Simulation summary

Formula & Case & Theory & Remark & Result \\
\hline
α-cristobalite SiO2(101) with 4.9 single silanols per nm² & reaction O-W(NtBu)2(NMe2)* + H2O → O-W(NtBu)(NHtBu)(NMe2)(OH)* (addition across a double bond; following O-H* + W(NtBu)2(NMe2)2 → O-W(NtBu)2(NMe2)* + HNMe2; the grafted W is bonded to one O of the surface), 1.63 nm² cell & HSE06-D3(BJ)//r2SCAN+rVV10 & - & calculated gap of the thin slab with its surface states (before the step) 5.08 eV; highest occupied level of the slab (before the step, relative to vacuum) -6.15 eV; lowest unoccupied level of the slab (before the step, relative to vacuum) -1.07 eV; calculated gap of the thin slab with its surface states (at the transition state) 3.87 eV; calculated gap of the thin slab with its surface states (with the products adsorbed) 4.00 eV \\
(2×1)-reconstructed Ge(100) surface with each dimer atom capped by a single H & etch step (*Ge)2(*GeH)Ge• + PF5(g) → (*Ge)2(*GeH)GeF + PF4(g) (the dangling bond taking F from PF5), 1.28 nm² slab model & HSE06-D3(BJ)//r2SCAN+rVV10 & its k-points omit Γ, so the gap may be too wide & calculated gap of the thin slab with its surface states (before the step) 1.09 eV; highest occupied level of the slab (before the step, relative to vacuum) -5.11 eV; lowest unoccupied level of the slab (before the step, relative to vacuum) -4.02 eV \\
otherwise H-passivated Si(001)-(2 × 1) surface & reaction GeCl3* + H* → GeCl2* + HCl(g) (elimination from an adsorbed fragment; the group's Cl leaves with the other site's H) at neighbouring atoms of two dimers in one row (Ge-GeCl3 and Ge-H), lateral cell size 2.36 nm² & HSE06-D3(BJ)//r2SCAN+rVV10 & its k-points omit Γ, so the gap may be too wide; the path's product lies well above the lowest & calculated gap of the thin slab with its surface states (after the step, with any gaseous product gone) 0.91 eV; highest occupied level of the slab (after the step, with any gaseous product gone, relative to vacuum) -5.55 eV; lowest unoccupied level of the slab (after the step, with any gaseous product gone, relative to vacuum) -4.64 eV \\